According to DFT (r2SCAN), V8Co (space group R-3) has a cell volume per atom of 12.8 Å³/atom.
At the r2SCAN+rVV10 level, C4N4S3 (space group P21/m) shows a K_0 of 14 GPa.